DFT results

SnCdO3 (space group R3c, #161), neutral tin-on-cadmium antisite, supercell of 40 atoms by hybrid DFT (HSE06) => average nearest-neighbor outward relaxation at the defect site 0.125 Å, maximum displacement of a host atom from its unrelaxed position 0.143 Å
AlCu3Ni4 (space group Pmm2, #25), neutral nickel-on-aluminum antisite, supercell of 32 atoms by DFT (r2SCAN) => average nearest-neighbor outward relaxation at the defect site -0.015 Å, maximum displacement of a host atom from its unrelaxed position 0.108 Å
Al4Ga3Ba (space group P4/mmm, #123), neutral gallium vacancy (5-fold site), supercell of 32 atoms by DFT (r2SCAN) => average nearest-neighbor outward relaxation at the defect site -0.185 Å, maximum displacement of a host atom from its unrelaxed position 0.217 Å
In6Ag6Ca (space group C2/m, #12), neutral indium vacancy (site 2 of 3), supercell of 26 atoms by DFT (r2SCAN) => average nearest-neighbor outward relaxation at the defect site -0.054 Å, maximum displacement of a host atom from its unrelaxed position 0.223 Å
ordered Ge0.2Si0.8O2 (space group F222, #22), neutral germanium-on-silicon antisite, supercell of 30 atoms by hybrid DFT (HSE06) => average nearest-neighbor outward relaxation at the defect site 0.086 Å, maximum displacement of a host atom from its unrelaxed position 0.605 Å
MgCd5HgTe7 (space group P1), neutral Mg-on-Cd antisite (site 2 of 5), 28-atom cell by hybrid DFT (HSE06) => average nearest-neighbor outward relaxation at the defect site -0.036 Å, maximum displacement of a host atom from its unrelaxed position 0.041 Å
Cr3Nb2Si (space group R-3m, #166), neutral chromium vacancy, supercell of 24 atoms by DFT (r2SCAN) => average nearest-neighbor outward relaxation at the defect site -0.064 Å, maximum displacement of a host atom from its unrelaxed position 0.075 Å
TaFe (space group Pm-3m), neutral Ta vacancy, 32-atom cell by DFT (r2SCAN) => average nearest-neighbor outward relaxation at the defect site 0.084 Å, maximum displacement of a host atom from its unrelaxed position 0.109 Å
Ru6NbTa2Ti3 (space group P-3m1, #164), neutral tantalum-on-ruthenium antisite (next to 4 Ta and 4 Ti), supercell of 36 atoms by DFT (r2SCAN) => average nearest-neighbor outward relaxation at the defect site -0.001 Å, maximum displacement of a host atom from its unrelaxed position 0.041 Å
ordered In0.4Ga0.6As0.2Sb0.8 (space group Cm, #8), neutral antimony-on-gallium antisite (site 2 of 3), supercell of 30 atoms by DFT (r2SCAN) => average nearest-neighbor outward relaxation at the defect site 0.255 Å, maximum displacement of a host atom from its unrelaxed position 0.259 Å
ordered PtSSe0.8Te0.2 (space group P3m1, #156), neutral selenium vacancy (site 4 of 4), supercell of 45 atoms by r2SCAN+D3(BJ) => average nearest-neighbor outward relaxation at the defect site -0.027 Å, maximum displacement of a host atom from its unrelaxed position 0.133 Å
Cd2MgSe2Te (space group P3m1, #156), neutral selenium-on-tellurium antisite, supercell of 24 atoms by DFT (r2SCAN) => average nearest-neighbor outward relaxation at the defect site -0.124 Å, maximum displacement of a host atom from its unrelaxed position 0.167 Å
B4P2AsSb (space group P-4m2, #115), neutral boron-on-phosphorus antisite, supercell of 32 atoms by DFT (r2SCAN) => average nearest-neighbor outward relaxation at the defect site -0.166 Å, maximum displacement of a host atom from its unrelaxed position 0.201 Å
Cu3Sr5 (space group Fmmm, #69), neutral strontium vacancy (4-fold site), supercell of 32 atoms by DFT (r2SCAN) => average nearest-neighbor outward relaxation at the defect site 0.185 Å, maximum displacement of a host atom from its unrelaxed position 0.253 Å
WTi (space group Pmmn, #59), neutral titanium vacancy (next to 8 Ti and 6 W), supercell of 32 atoms by DFT (r2SCAN) => average nearest-neighbor outward relaxation at the defect site -0.111 Å, maximum displacement of a host atom from its unrelaxed position 0.778 Å
Zr6AgIn (space group Pm-3), neutral In vacancy, 32-atom cell by DFT (r2SCAN) => average nearest-neighbor outward relaxation at the defect site -0.004 Å, maximum displacement of a host atom from its unrelaxed position 0.004 Å
NiPt9Ta2 (space group P4/mmm, #123), neutral tantalum vacancy, supercell of 24 atoms by DFT (r2SCAN) => average nearest-neighbor outward relaxation at the defect site -0.009 Å, maximum displacement of a host atom from its unrelaxed position 0.147 Å
Pd2La2Ca (space group P4/mbm, #127), neutral calcium vacancy, supercell of 30 atoms by DFT (r2SCAN) => average nearest-neighbor outward relaxation at the defect site 0.161 Å, maximum displacement of a host atom from its unrelaxed position 0.164 Å
AlGa3N3As (space group Pm, #6), neutral nitrogen vacancy (site 4 of 6), supercell of 32 atoms by DFT (r2SCAN) => average nearest-neighbor outward relaxation at the defect site -0.031 Å, maximum displacement of a host atom from its unrelaxed position 0.372 Å
Hg3Zn5S4Te4 (space group Pm), neutral Te vacancy (site 1 of 4), 32-atom cell by DFT (r2SCAN) => average nearest-neighbor outward relaxation at the defect site -0.324 Å, maximum displacement of a host atom from its unrelaxed position 2.347 Å
In4GaTe3Se2 (space group C2/m), neutral Ga-on-Se antisite, 30-atom cell by DFT (r2SCAN) => average nearest-neighbor outward relaxation at the defect site -0.120 Å, maximum displacement of a host atom from its unrelaxed position 0.127 Å
AlPtO4 (space group I4_1md, #109), neutral platinum vacancy, supercell of 24 atoms by DFT (r2SCAN) => average nearest-neighbor outward relaxation at the defect site 0.110 Å, maximum displacement of a host atom from its unrelaxed position 0.240 Å
CuRhZrMg (space group F-43m, #216), neutral magnesium vacancy, supercell of 32 atoms by DFT (r2SCAN) => average nearest-neighbor outward relaxation at the defect site 0.006 Å, maximum displacement of a host atom from its unrelaxed position 0.044 Å
SnSi6 (space group Cm), neutral Si vacancy (site 1 of 12), 42-atom cell by DFT-PBEsol (remark: doubtful: a label or description may not fit the structure that was computed) => average nearest-neighbor outward relaxation at the defect site -0.573 Å, maximum displacement of a host atom from its unrelaxed position 2.027 Å